First-principles data

Formula	Symmetry	System	Theory	Remark	Result
SiF4 adsorbed on Mo/Si-terminated tetragonal MoSi2(110)	-	-	r2SCAN+rVV10//rev-vdW-DF2	the same calculation in rev-vdW-DF2 missed its lab check	adsorption energy ΔE_ads (exothermic negative) -0.38 eV; ΔE_form with HF, SiH4 and H2 gases as the energy reference -5.91 eV
bare NiAl (110) substrate	-	surface Al atom (bonded to 6 Ni and 4 Al, and to Ni of the adsorbate; level with the adsorbate-free surface's top heavy atom; one of 2 alike) beside intact adsorbed Ni(CO)4, coverage 1.08 × 10¹⁴ cm⁻²	PBEsol ΔSCF on r2SCAN+rVV10 geometries	its lab check passed, but had no case like this; partly dissociated, with a bond stretched by over 18%; its calibration, in a metal, may not carry over; at best metastable, as a reacted form is lower	Al 2p3/2 XPS peak position on a Fermi-referenced binding-energy scale calibrated with one measured line 72.67 eV
YPt2	Fd-3m	r2SCAN structure	r2SCAN + Boltzmann transport with a constant mean free path	this method missed its lab check; the bands' parts of the mean Hall coefficient nearly cancel, so unequal scattering could change even its sign	single-band carrier concentration at 295 K from the absolute value of the mean R_H 2.43 ×10²² cm⁻³; Hall mobility per nm of mean free path at 295 K 1.44 cm² V⁻¹ s⁻¹
neutral Sn atom interacting with a neutral Lu atom in vacuum	-	state: lowest found, energy reference: free atoms	scalar-relativistic PBE0	not checked against measurements	potential energy of interaction with the atoms 2.6 Å apart -1.950 eV
an isolated pair of neutral Se and Mo atoms	-	lowest electronic state found, relative to the separate atoms	scalar-relativistic ωB97M-V	not checked against measurements	potential energy of interaction with the atoms 0.7 Å apart 671.2 eV; potential energy of interaction with the atoms 0.8 Å apart 413.8 eV; potential energy of interaction with the atoms 0.9 Å apart 264.3 eV; potential energy of interaction with the atoms 1 Å apart 170.7 eV; potential energy of interaction with the atoms 1.1 Å apart 110.5 eV; potential energy of interaction with the atoms 1.2 Å apart 71.44 eV
parallel bilayer of HfS2 on ZrS2 midway between AbC AbC and AbC BcA stacking	-	anion positions in capital letters, lowest plane first, strained to remove the lattice mismatch	rev-vdW-DF2	not checked against measurements; sensitive to the choice of valence shells	E − E(AbC AbC) 26.96 meV per unit cell; d_int (distance between the layers' facing atomic planes) 3.086 Å
H-terminated Si(100)-(2×1), one H per surface dimer atom	-	reaction [C4H9O3P]H* + MoCl5 → [C4H9O3P]MoCl4* + HCl at a full inhibitor layer of butylphosphonic acid (bound by BuPO3H2 + H* → PC4H10O3* + H2; 5.1 per nm²), less one molecule per cell,, 1.18 nm² slab cell, gas phase at 10 Pa	transition-state theory on rev-vdW-DF2//r2SCAN+rVV10	not checked against measurements; from a constrained structure, not a true saddle; the true top may be higher; with estimated vibrations	Arrhenius activation energy referenced to the adsorbed state at 400 °C 0.85 eV; log10 of the forward rate constant from the adsorbed state (s⁻¹) at 400 °C 6.4; log10 of the reaction probability at 400 °C -6.5
fluorite-type CoSi2	Fm-3m	As–vacancy pair moving on the Si sublattice, path: the lowest for long-range travel	DFT (r2SCAN)	a rival form or path lies close; not checked against measurements	migration volume (positive if pressure raises the barrier) 3.0 Å^3; lowest slope of migration energy vs. tensile biaxial strain in the (001) plane among hop orientations -179 meV/%; strain derivative of the migration barrier for biaxial strain in the (001) plane (tensile positive), maximum over orientations 45 meV/%; lower limit over orientations of the slope of hopping barrier versus tensile strain, uniaxial loading along [100] -56 meV/%; largest (most positive) strain coefficient of the migration energy among orientations, under uniaxial tension along [100] 84 meV/%
oxygen vacancy near the a-Al2O3/a-In3GaZn2O8 interface	-	5.1 Å into the amorphous Al2O3 from interface 2, total charge +2, reaction: H in the O vacancy + H on a nearby anion → the vacancy + H2	r2SCAN + harmonic transition-state theory	one path at one site in one model; the H2 is bound to the site; an end point may not be fully relaxed; only H's modes are counted; no tunnelling; not checked against measurements	forward H/D kinetic isotope effect at 125 °C 3.0; forward H/D kinetic isotope effect at 400 °C 2.1
bare Ru(0001)	-	reaction Ru(PhEt)(Et-chd) → Ru(PhEt)* + Et-chd* (Ru(PhEt)(Et-chd) = (1-ethyl-1,4-cyclohexadiene)(ethylbenzene)ruthenium) at a full inhibitor layer of acetylacetone (enol) (bound by Hacac → C5H7O2* + ½ H2; 2.5 per nm²), less one molecule per cell,, 1.57 nm² cell, gas at 10 Pa	transition-state theory on r2SCAN+rVV10	not checked against measurements; from a constrained structure, not a true saddle; the inhibitors move aside, over an unknown barrier; with estimated vibrations	log10 of the forward prefactor in s⁻¹ at 250 °C, with the adsorbed state as the initial state 15.0; log10 of the forward rate constant from the adsorbed state (s⁻¹) at 250 °C -10.9
Al3Sc	Pm-3m	free-standing 1.3 nm thick (110) film, 9 atomic layers, both faces Al-terminated	DFT (r2SCAN)	this method missed its lab check on elements' work functions	workfunction ϕ 4.14 eV
monoclinic HfO2	P21/c	Tc on Hf's site, net spin 2 μB at charge +1 and 3 μB at charge 0	DD-r2SCAN	the host also self-traps holes; from an extrapolated curve; such barriers missed their lab check, and real ones can be far lower	hole capture barrier E_b (classical, CCD, initial charge state q = 0) 0.17 eV